Simulation summary

formula  space group  system  theory  remark  surface energy σ [J m-2]  experiment
LiIr3  Imm2  (100) slab, film thickness 5.3 Å  DFT-PBEsol  -  2.96  -
baddeleyite-type TiO2  P21/c  (001) slab, film thickness 10.0 Å  WC  doubtful: it includes the strain energy of another functional's geometry  0.99  TiO2 (rutile, P42/mnm): mean surface energy = 2.2 J/m² (surface enthalpy)
ordered Cd0.5Zn0.5S  R3m  (11-20) slab, film thickness 9.9 Å  PET-MAD-S 1.6+D3(BJ) (machine-learned potential)  -  0.57  -
Co2HfSi2  I4/mmm  (100) slab, film thickness 5.5 Å  MACE-MPA-0 (machine-learned potential)  -  2.42  -
PtAu  P-6m2  (11-20) slab, film thickness 9.7 Å  r²SCAN+rVV10  -  1.84  -
BeZnO2  P3m1  (11-20) slab, film thickness 8.9 Å  SevenNet-l3i5 (machine-learned potential)  -  0.41  -
HgSiN2  P3m1  (11-20) surface, 9.4 Å film  PET-OMat-S (machine-learned potential)  doubtful: the cells may differ in a second way, such as a distortion that only some of them made, so their differences needn't come from the stated change  -1.01  -
ordered In0.8Ga0.2P0.2As0.8  I-4m2  (100) slab, film thickness 4.2 Å  DFT-PBEsol  -  0.49  -